First-principles data

r²SCAN run on low-density amorphous structure of InGaZnO₄ at 5.53 grams per cubic centimetre, Zn atom (bonded to 4 O; 3.47 Å from the defect) at an O vacancy holding two H (charge +2; as one H on metal and a hydroxyl; the missing O was bonded to 2 In, 1 Ga and 1 Zn; nearest metals Ga at 1.7 Å, Zn at 2.0 Å, In at 2.6 Å, In at 2.9 Å and Ga at 3.1 Å) (remark: not checked against measurements; a learned potential made the glass; without the cell's charged background, about 0.2 eV higher per unit of positive charge; with the core hole its sign may differ) finished: initial-state Zn 1s core-level shift (CLS) from the mean Zn binding energy in the defect-free film = 0.00 eV, Zn 1s BE shift (initial state only, same atom, defective minus pristine) = 0.02 eV